First-principles data

With GGA-PBEsol, we obtain for YTi4Cu3O12 in Im-3 (+0.8% uniaxial strain along [111]) an electronic DOS in a window of about ±0.4 eV centered on the Fermi energy of 0.343 states/eV per atom and a largest local spin magnetic moment μ_spin of 0.000 μB.

Calculations on Hf2TiWSi8 in C222 with GGA-PBE yield an electronic DOS in a window of about ±0.4 eV centered on the Fermi energy of 0.305 states/eV per atom.

With GGA-PBE, we obtain for Hf2ZrMoN4 in P-6m2 (P-6m2 order with 0% unlike pairs) an electronic DOS in a window of about ±0.4 eV centered on the Fermi energy of 0.394 states/eV per atom.

Calculations on RhCo in P3m1 with GGA-PBEsol yield an electronic DOS in a window of about ±0.4 eV centered on the Fermi energy of 1.244 states/eV per atom, a spin polarization near the Fermi level of -6.34 % and a largest local spin magnetic moment μ_spin of 1.844 μB.

Calculations on Fe2W in P63/mmc with GGA-PBEsol (remark: doubtful) yield an electronic DOS in a window of about ±0.4 eV centered on the Fermi energy of 1.127 states/eV per atom, a spin polarization near the Fermi level of 8.20 % and a largest local spin magnetic moment μ_spin of 1.169 μB.

With LAK, we obtain for Ag5InPO6 in P312 (in the Ag5InAsO6 lattice) an electronic DOS in a window of about ±0.4 eV centered on the Fermi energy of 0.150 states/eV per atom.

With DFT-LDA, we obtain for Cr2As in P4/nmm (biaxially strained by -2% in the (001) plane) an electronic DOS in a window of about ±0.4 eV centered on the Fermi energy of 0.941 states/eV per atom, a largest local spin magnetic moment μ_spin of 0.830 μB, an E_strain of 13.35 meV/atom and an average in-plane stress (σxx + σyy)/2 (tensile > 0) of -9.067 GPa. When unstrained Cr2As (P4/nmm) is measured, the ordered moment is 1.2 μB (for Cr, 77 K, Cr II site).

Calculations on Cu6STe5 in Pmm2 (ε_biax = +1.5% in the (001) plane, all other strains zero) with DFT-LDA yield an electronic DOS in a window of about ±0.4 eV centered on the Fermi energy of 0.506 states/eV per atom.

With TPSS, we obtain for TaZn2 in P63/mmc (remark: doubtful) an electronic DOS in a window of about ±0.4 eV centered on the Fermi energy of 0.504 states/eV per atom.

With r2SCAN+D3(BJ), we obtain for Ta3Hf4TiSi8 in Pmm2 an electronic DOS in a window of about ±0.4 eV centered on the Fermi energy of 0.470 states/eV per atom.

With GGA-PBE, we obtain for HfVO4 in Pc (remark: doubtful) an electronic DOS in a window of about ±0.4 eV centered on the Fermi energy of 0.419 states/eV per atom and a spin polarization near the Fermi level of 97.58 %.

Calculations on Mg14CuCoO16 in P4/mmm (biaxially strained by -3% in the (001) plane) with GGA-PBEsol (remark: doubtful: the run may have ended in a false, metastable or unconverged electronic or spin state) yield an electronic DOS in a window of about ±0.4 eV centered on the Fermi energy of 0.226 states/eV per atom, a spin polarization near the Fermi level of -33.51 % and a largest local spin magnetic moment μ_spin of 2.249 μB.